orthorhombic beryllium zinc telluride (BeZn2Te3) (space group Imm2) | DFT (r2SCAN) | static permittivity: 10
rhombohedral Na2MgC2O6 (space group R-3) | DFT-PBE | static permittivity: 8
orthorhombic cesium palladium sulfide (Cs2Pd3S4) (space group Fmmm) | DFT-PBEsol | static permittivity: 10; vs observed: Cs2Pd3S4 (C2/m): static permittivity 8 (approximate value)
monoclinic CaMg2AsN (space group C2/m) | DFT (r2SCAN) (remark: doubtful) | static permittivity: 10
rosiaite (PbSb2O6) | DFT-PBE | static permittivity: 17
monoclinic Ga4TeSeS2 (space group Pm) | DFT-PBE (remark: doubtful) | static permittivity: 14
ZnGeN2 (space group P21/c) | DFT (r2SCAN) | static permittivity: 10
cubic ordered AlAs0.75P0.25 (space group P-43m) | DFT-PBEsol (remark: doubtful) | static permittivity: 11
monoclinic gallium aluminum nitride (Ga2AlN3) (space group Cm) | r2SCAN+D3(BJ) | static permittivity: 9
YNbO4 (space group P21) | DFT-PBEsol | static permittivity: 25
LiSbTi2O6 (space group R3) | DFT-PBE | static permittivity: 88
rhombohedral Al2CS (space group R3m) | DFT-PBE | static permittivity: 11
tetragonal ordered BeTe0.5Se0.5 (space group P-4m2) | DFT-PBEsol | static permittivity: 8
trigonal ordered SnSe0.5S1.5 (space group P-3m1) | PBE+D3(BJ) | static permittivity: 17
ellisite (Tl3AsS3) (space group R3m) | DFT-PBEsol (remark: doubtful) | static permittivity: 25
LaY2AlO6 (space group R3) | DFT-PBEsol | static permittivity: 20
orthorhombic ordered In0.4Al0.6P (space group Imm2) | DFT-PBEsol | static permittivity: 12
trigonal scandium aluminum gallium arsenide (Sc2AlGa3As6) (space group P31m) | DFT-PBEsol (remark: doubtful) | static permittivity: 15
tetragonal ZrSi2N4 (space group I-42d) | DFT-PBE | static permittivity: 22
rhombohedral cadmium titanium oxide (CdTiO3) (space group R3c) | DFT-PBEsol | static permittivity: 42; vs observed: CdTiO3 (orthorhombic distorted perovskite, Pnma): static permittivity 250 (298 K)
orthorhombic Na4Mg2SeS3 (space group Fmm2) | DFT-PBEsol | static permittivity: 7
cubic ordered Sn0.25Si0.75C (space group P-43m) | DFT-PBEsol | static permittivity: 12
cubic zinc hafnium oxide (Zn2HfO4) (space group Fd-3m) | DFT-PBEsol | static permittivity: 13
tetragonal PbWO4 | DFT-PBEsol | static permittivity: 22; vs observed: static permittivity 21.4 (ceramic, microwave frequency)